{"formula": "trigonal ordered WSe1.25Te0.75", "sg": "P3m1", "case": "-1% uniaxial strain along [1-100]", "xc": "RPBE", "hole mass (harmonic mean over directions) [m_e]": 1.002}
{"formula": "monoclinic Y4AsO4Cl", "sg": "P2/m", "case": "-1% uniaxial strain along [010]", "xc": "DFT-PBE", "remark": "doubtful", "hole mass (harmonic mean over directions) [m_e]": 0.665}
{"formula": "orthorhombic Sn3HfO8", "sg": "C222", "xc": "DFT-PBEsol", "remark": "doubtful", "hole mass (harmonic mean over directions) [m_e]": 3.003}
{"formula": "monoclinic Sn3HfS8", "sg": "C2/m", "xc": "r2SCAN+D3(BJ)", "hole mass (harmonic mean over directions) [m_e]": 0.760}
{"formula": "ordered AlSe0.5S0.5", "case": "sheet, +6% biaxial strain in its plane", "xc": "r2SCAN+D4", "remark": "doubtful", "hole mass (harmonic mean over directions) [m_e]": 1.861}
{"formula": "tetragonal Sn3CdO4", "sg": "P4mm", "case": "on the lattice of MgSn3O4", "xc": "r2SCAN+rVV10", "remark": "doubtful: the gap is so narrow that the bands may be inverted", "hole mass (harmonic mean over directions) [m_e]": 0.717}
{"formula": "orthorhombic AuK5O2I2", "sg": "Pbam", "case": "at 4 GPa", "xc": "DFT-PBEsol", "remark": "doubtful: the result may have an error that comes from the set-up or the analysis", "hole mass (harmonic mean over directions) [m_e]": 3.782}
{"formula": "tetragonal TaAlPb2O6", "sg": "P4/mmm", "case": "-1% biaxial strain in the (001) plane", "xc": "DFT-PBEsol", "hole mass (harmonic mean over directions) [m_e]": 0.515}
{"formula": "orthorhombic Zr2HfPb3O9", "sg": "Cmmm", "xc": "DFT-PBEsol", "remark": "doubtful", "hole mass (harmonic mean over directions) [m_e]": 0.500}
{"formula": "Y3AlN4", "sg": "Pm", "xc": "DFT-PBEsol", "hole mass (harmonic mean over directions) [m_e]": 0.675, "shear modulus (Hill average) [GPa]": 40.93, "Young's modulus (Hill average) [GPa]": 111.2, "Poisson's ratio (Hill average)": 0.358, "longitudinal speed of sound in a polycrystal [km/s]": 6.255}
{"formula": "rhombohedral ordered AlP0.5As0.5", "sg": "R3m", "xc": "DFT-PBE", "hole mass (harmonic mean over directions) [m_e]": 0.306, "shear modulus (Hill average) [GPa]": 43.27, "Young's modulus (Hill average) [GPa]": 108.8, "elastic constant C11 [GPa]": 140.3, "elastic constant C12 [GPa]": 46.01}
{"formula": "MgZnO2", "sg": "Cm", "case": "-1% biaxial strain in the (010) plane", "xc": "DFT-PBEsol", "remark": "doubtful", "hole mass (harmonic mean over directions) [m_e]": 0.907}